Simulation summary

When IrPt2Cu3 (Pmmm) (on the lattice of CoPt2Cu3) is calculated with PBEsol+SOC, the N(E) within ~0.2 eV of E$_F$ is 0.670 states/eV per atom.

We ran HSE06 hybrid DFT on hexagonal Mg$_3$Y$_3$AuSi$_2$ (#189) and found that its calculated band-gap energy is 0.00 eV.